DFT results

At the r²SCAN-D4/SMD//B3LYP-D4 level, the aqueous cleavage of the Ti-N bond of TiF3-NH2 (a cluster model of the oxidised surface of a nitride of Ti) by OH⁻ (3 further explicit waters, etchant at 1 mol/L, hydrolysis) (remark: this method missed its lab check; includes the metal's uptake of water; the metal may hold too few waters) shows a ΔG(separated reactants → reactant complex) at 25 °C of -150.6 kJ mol⁻¹, a free energy barrier to Ti–N bond breaking measured from the isolated reactants at 25 °C of -122.1 kJ mol⁻¹ and a product-complex free energy at 25 °C, referenced to the free reactants of -148.3 kJ mol⁻¹.